[r²SCAN] an O vacancy near the interface of nitrided SiO2 on 4H-SiC(11-20), 3.4 Å into the amorphous SiO2 from interface 1, at a site bonded to 2 Si (remark: one site in one model; shallow levels aren't counted): stable charge state across the 4H-SiC band gap = 0.00 e